Formula	Space group	Case	Method	Result
Hf3TiN4	R-3m	-	PBE	density of states within about 0.2 eV of the Fermi energy 0.326 states/eV per atom
MnP-type chromium(III) phosphide	-	under biaxial strain of +1.5% in the (001) plane, other dimensions fixed	LDA (VWN)	density of states within about 0.2 eV of the Fermi energy 0.866 states/eV per atom
Co3Ge2	P-6m2	ε_[0001] = +1.5%, uniaxial	LDA	density of states within about 0.2 eV of the Fermi energy 1.081 states/eV per atom; spin polarisation near the Fermi level -33.31 %; largest local spin magnetic moment μ_spin 0.565 Bohr magnetons
Cu2Mg	I4/mmm	ε_[100] = -1.5%, uniaxial	PBE+D3(BJ)	density of states within about 0.2 eV of the Fermi energy 0.303 states/eV per atom; average Fermi velocity 10.69 10⁵ m/s; uniaxial tensile stress (negative in compression) 0.799 GPa